Simulation summary

crystal & case & theory & remark & transition level above valence band of amorphous InGaZn4O7 (+1/0) [eV] \\
\hline
C_O defect near the interface between amorphous Al₂O₃ and the amorphous InGaZn₄O₇ beneath it & 0.3 angstroms inside the Al₂O₃ (amorphous) from interface 1 & HSE06 & one site in one model; a metastable level; this method missed its lab check & 2.11 \\